Simulation summary

Within revPBE, substitutional Mg on the Ni site (Mg_Ni) (6-fold site) in Ni3S4 (No. 141) (substitution level 1/12) is found to have an electronic density of states near the Fermi level (within about 0.4 eV) of 0.582 states/eV per atom.
Sb substituting for Si in SrSi2 (P-3m1) (1 in 18) was studied in DFT (r2SCAN), where its electronic density of states near the Fermi level (within about 0.4 eV) equals 0.219 states/eV per atom.
Ni4GeSi3 (No. 146) was studied in AM05, where its electronic density of states near the Fermi level (within about 0.4 eV) equals 0.382 states/eV per atom.
Substitutional As on the N site (As_N) (next to 6 Hf) in Hf2Ti2AlN3 (No. 194) (x_As = 5.56%) was studied in DFT (r2SCAN), where its electronic density of states near the Fermi level (within about 0.4 eV) equals 0.279 states/eV per atom.
Within r2SCAN+rVV10, TiIrO4 (Cmmm) is found to have an electronic density of states near the Fermi level (within about 0.4 eV) of 0.350 states/eV per atom.
Hf3W3C5 (No. 8) was studied in r2SCAN+SOC, where its electronic density of states near the Fermi level (within about 0.4 eV) equals 0.345 states/eV per atom.
A substitutional Mn dopant (Mn_Fe) in α-Fe (substitution level 1/32) was studied in DFT-PBE, where its electronic density of states near the Fermi level (within about 0.4 eV) equals 0.936 states/eV per atom, its spin polarisation in the vicinity of the Fermi level equals 34.69 %, its total magnetization of the cell equals 67.84 μ_B and its maximum spin magnetic moment on a single atom equals 2.397 μ_B.
Within DFT-PBE, TaW (Pm-3m) is found to have an electronic density of states near the Fermi level (within about 0.4 eV) of 0.717 states/eV per atom.
A neutral N vacancy defect (Vac_N) (next to 2 Nb and 4 Ta) in TaNbN2 (No. 25) (32-site supercell) was studied in revPBE (remark: doubtful), where its electronic density of states near the Fermi level (within about 0.4 eV) equals 0.195 states/eV per atom.
Substitutional Cl on the S site (Cl_S) (site 1 of 2) in Pt4S2Se3Te3 (No. 156) (x_Cl = 16.7%) was studied in PBE+D3(BJ), where its electronic density of states near the Fermi level (within about 0.4 eV) equals 0.357 states/eV per atom.
Within DFT-PBEsol, neutral antisite Ge on the Si sublattice (Ge_Si) (next to 1 C) in Si2CGe (No. 160) (28-site supercell) is found to have an electronic density of states near the Fermi level (within about 0.4 eV) of 0.145 states/eV per atom.
Within DFT-PBE, Remeika phase Ca3Rh4Sn13 is found to have an electronic density of states near the Fermi level (within about 0.4 eV) of 0.412 states/eV per atom.